{"compound": "ordered Sn0.5Ge0.5O2", "space_group": "I-4m2", "system": "(100)-oriented surface, slab thickness = 7.8 Å", "method": "r²SCAN", "electron affinity [eV]": 4.90}
{"compound": "GaAlN2", "system": "(110) film, about 10 Å thick ({100} on the underlying cubic axes)", "method": "PBE", "electron affinity [eV]": 3.57}
{"compound": "corundum-type In2O3", "space_group": "R-3c", "system": "(10-11)-oriented surface, slab thickness = 9.2 Å", "method": "PBE", "electron affinity [eV]": 5.69, "measured": "In2O3 (Ia-3): electron affinity = 4.5 eV"}
{"compound": "ordered Zr0.5Ti0.5O2", "space_group": "C2/m", "system": "(100)-oriented surface, slab thickness = 6.1 Å", "method": "PBEsol", "electron affinity [eV]": 3.98}
{"compound": "tungsten molybdenum sulfide (W2MoS6)", "system": "neutral sulfur monovacancy (next to 2 Mo and 1 W) in a sheet, cell size N_atoms = 27", "method": "HSE06@PBE", "electron affinity [eV]": 4.28}
{"compound": "Pb4SnS4Se", "space_group": "I4mm", "system": "(100)-oriented surface, slab thickness = 8.5 Å", "method": "HSEsol", "electron affinity [eV]": 3.35}
{"compound": "lead tin sulfide (PbSnS2)", "space_group": "R-3m", "system": "(10-10)-oriented surface, slab thickness = 8.3 Å", "method": "HSE06@PBE", "electron affinity [eV]": 3.92}
{"compound": "GeSi2", "space_group": "P3m1", "system": "(11-20)-oriented surface, H-capped slab of thickness 7.9 Å", "method": "LDA", "electron affinity [eV]": 3.63}
{"compound": "zinc-blende SnC", "space_group": "F-43m", "system": "(110)-oriented surface, H-capped slab of thickness 7.1 Å", "method": "PBE", "electron affinity [eV]": 2.26}
{"compound": "ordered Sn0.6Ge0.4S1.4Se0.6", "system": "two-dimensional crystal", "method": "PBE", "remark": "doubtful", "electron affinity [eV]": 5.46}
{"compound": "Bi4PO4Cl", "space_group": "C2/m", "system": "(010)-oriented surface, slab thickness = 3.9 Å", "method": "PBE", "electron affinity [eV]": 3.43}
{"compound": "Cd3SSe2", "space_group": "Cmc2_1", "system": "(110)-oriented surface, slab thickness = 4.2 Å", "method": "LAK", "electron affinity [eV]": 3.70}
{"compound": "baddeleyite-type TiO2", "system": "(010)-oriented surface, slab thickness = 7.3 Å", "method": "PBE", "electron affinity [eV]": 3.80, "measured": "TiO2 (rutile, P42/mnm): electron affinity = 3.9 eV (approximate)"}
{"compound": "TaSeSI2", "system": "two-dimensional crystal", "method": "LDA+SOC", "electron affinity [eV]": 3.87}
{"compound": "scheelite-type ThGeO4", "system": "(001)-oriented surface, slab thickness = 11.5 Å", "method": "HSE06", "electron affinity [eV]": 2.26}
{"compound": "titanium tin fluoride (TiSnF8)", "space_group": "Cmmm", "system": "two-dimensional crystal, 1 layer thick", "method": "LDA", "electron affinity [eV]": 7.07}
{"compound": "Cs2SnBr2I4", "space_group": "I4/mmm", "system": "(101)-oriented surface, slab thickness = 6.8 Å", "method": "HSE06@PBE", "electron affinity [eV]": 4.76}
{"compound": "Te2GeO6", "space_group": "P21/c", "system": "(010) surface, 10.3 Å film", "method": "HSE06@PBE", "electron affinity [eV]": 3.87}
{"compound": "In2AlP3", "space_group": "P3m1", "system": "(11-20) surface, 8.1 Å film", "method": "PBE", "electron affinity [eV]": 4.01}
{"compound": "Pb2Si3C5", "space_group": "C2", "system": "(100)-oriented surface, slab thickness = 7.5 Å", "method": "PBE", "electron affinity [eV]": 3.40}
{"compound": "ilmenite-type LiNbO3", "space_group": "R-3", "system": "(0001)-oriented surface, slab thickness = 9.2 Å", "method": "LDA", "electron affinity [eV]": 3.00, "measured": "LiNbO3 (R3c): electron affinity = 1.5 eV"}
{"compound": "SrCaGe", "space_group": "Pnma", "system": "(001) surface, 4.6 Å film", "method": "PBE", "electron affinity [eV]": 2.16}
{"compound": "zirconium selenide (ZrSe3)", "space_group": "P2_1/m", "system": "two-dimensional crystal, 2 monolayers", "method": "r2SCAN+rVV10", "electron affinity [eV]": 4.95}
{"compound": "CaCl2-type CaBr2", "space_group": "Pnnm", "system": "(001)-oriented surface, slab thickness = 4.3 Å", "method": "PBEsol", "electron affinity [eV]": 2.59}